Task: estimate the r2SCAN+rVV10 result for the tetragonal Mn2Au(001)/trigonal BaMg2As2(0001) interface (remark: this method failed a lab check: work of separation).
Answer: work of separation 1.48 J m⁻²

Q: What does r2SCAN+rVV10 give for the monoclinic Ta2O5(100)/tetragonal SnO2(101) interface?
A: The work of separation is 3.35 J m⁻², the minimum atom–atom distance between film and substrate is 2.07 Å and the interface dipole Δ is 0.09 eV.

Q: What does r2SCAN+rVV10 give for the Cu3Au-type VIr3(100)/tetragonal HfSiS(001) interface?
A: The work of separation is 2.66 J m⁻², the minimum atom–atom distance between film and substrate is 2.26 Å and the ΔΦ (film relative to the substrate) is 0.35 eV.

Q: What does r2SCAN+rVV10 give for the rhombohedral AlF3(0001)/rhombohedral In6WO12(0001) interface?
A: The work of separation is 1.29 J m⁻², the minimum atom–atom distance between film and substrate is 1.85 Å and the interface dipole Δ is 3.43 eV.

Q: What does r2SCAN+rVV10 give for the cubic TiIr3(100)/tetragonal VNi3(001) interface?
A: The work of separation is 5.90 J m⁻², the minimum atom–atom distance between film and substrate is 2.34 Å and the ΔΦ (film relative to the substrate) is 0.34 eV.

Q: What does r2SCAN+rVV10 give for the cubic FeNi3(110)/monoclinic NiWO4(120) interface (remark: this method failed a lab check: work of separation)?
A: The work of separation is 1.46 J m⁻².

Task: estimate the r2SCAN+rVV10 result for ZrO2(110) (polar orthorhombic hafnia type) with a Cu(111) overlayer (remark: this method failed a lab check: a work of adhesion's change between two substrates).
Answer: work of separation 1.31 J m⁻², work of adhesion (lesser of the work of separation and twice the metal surface energy) 1.31 J m⁻² and wetting angle θ 107 °
Measurements on Cu on ZrO2 find a work of adhesion of 0.65 J/m² (liquid metal).

Q: What does r2SCAN+rVV10 give for P63/mmc Zr(10-10) on I41md TaAs(101)?
A: The work of separation is 3.66 J m⁻², the minimum atom–atom distance between film and substrate is 2.58 Å and the ΔΦ (film relative to the substrate) is -0.98 eV.

Task: estimate the r2SCAN+rVV10 result for the trigonal BeF2(10-11)/cubic CsCl(110) interface.
Answer: work of separation 0.32 J m⁻², minimum atom–atom distance between film and substrate 2.01 Å and interface dipole Δ 0.15 eV

Task: estimate the r2SCAN+rVV10 result for ZrO2(210) (polar orthorhombic hafnia type) with an Au(001) overlayer (remark: this method failed a lab check: a work of adhesion's change between two substrates).
Answer: work of separation 0.91 J m⁻², work of adhesion (lesser of the work of separation and twice the metal surface energy) 0.91 J m⁻² and wetting angle θ 110 °

Q: What does r2SCAN+rVV10 give for the tetragonal WB(001)/hexagonal MoS2(0001) interface (remark: this method failed a lab check: work of separation)?
A: The work of separation is 0.81 J m⁻².

Q: What does r2SCAN+rVV10 give for the hexagonal Ta2AlC(0001)/cubic YIr2(111) interface?
A: The work of separation is 4.64 J m⁻², the minimum atom–atom distance between film and substrate is 2.63 Å and the ΔΦ (film relative to the substrate) is 1.63 eV.